## N-WCl4* on amorphous Si3N4 (4.3 NH2 nm⁻², 4.3 NH nm⁻²) formed from WCl5 and N-H* by HCl elimination, reaction WCl4* + H2 → WHCl3* + HCl, at a gas pressure of 10 Pa, in a 1.16 nm² simulation cell
transition-state theory on HSE06-D3(BJ)//r²SCAN+rVV10 results
remark: not checked against measurements; its edge-sharing tetrahedra may be unusually reactive; one patch of a glass that a learned potential made; the slab has a lower form
Arrhenius activation energy of the reaction from the adsorbed state (250 °C): 1.21 eV
log10 of the rate constant of the reaction from the adsorbed state in s⁻¹ (250 °C): -1.2
log10 of the reverse rate constant in s⁻¹ (250 °C): 7.2
Arrhenius activation energy of desorption of the gaseous product (250 °C): 0.43 eV
log10 of the rate constant of desorption of the gaseous product in s⁻¹ (250 °C): 10.9
log10 of the reaction probability per collision (250 °C): -14.4